Crystal; Space group; System; Functional; Remark; Result
tetragonal hafnium germanate (HfGeO4); I-4m2, #119; -; WC; -; theoretical direct band gap 3.349 eV
4H-PbI2; P63mc; sheet, 2 layers; r2SCAN+D3(BJ); -; conduction-band effective mass 0.27 mₑ
tetragonal SnPbTe2; P4/mmm, #123; -; r2SCAN+rVV10; -; "arithmetic mean of the Voigt and Reuss shear moduli 29.21 GPa; Young's modulus (Voigt–Reuss–Hill average) 72.26 GPa; E_mix (ref. SnTe and PbTe, both Fm-3m) 7.316 meV/atom; Poisson's ratio (Hill) 0.237; longitudinal acoustic velocity (polycrystalline average) 3.404 km/s; S-wave velocity of the polycrystalline material 1.998 km/s"
trigonal Si4Ge2CSn; P3m1, #156; -; r²SCAN; -; cell volume per atom 19.9 Å^3/atom
trigonal GeSi3; P3m1, #156; neutral Vac_Si (site 6 of 12), Si-rich limit, 48-atom supercell; MACE-MPA-0 (machine-learned potential); -; defect formation energy 2.69 eV
hexagonal WVS4; P-6m2, #187; Sb_S (next to 3 W), on 1 of 16 sublattice sites; PBE+D3(BJ); -; "density of electronic states g(E) within roughly 0.4 eV on either side of the Fermi level 0.488 states/eV per atom; spin polarization near EF -13.29 %; net spin magnetization integrated over the cell 2.141 Bohr magnetons; maximum atom-resolved spin moment 0.585 Bohr magnetons"
orthorhombic hafnium oxide (HfO2); Pbca, #61; neutral Vac_Hf, O-rich limit, 24-atom supercell; r²SCAN; doubtful: it includes the strain energy of another functional's geometry; defect formation energy 6.44 eV
triclinic ScInN2; P-1, #2; -; LAK; -; "theoretical largest spacing between adjacent energy levels near the Fermi level 1.903 eV; theoretical E_gap (HOMO-LUMO) 1.903 eV"